Computed values

We ran r²SCAN+D3(BJ) on C₄H₁₂Br₄FeAs in F4̄3m (P = 1 GPa) and found that its volume is 14 Å³ per atom.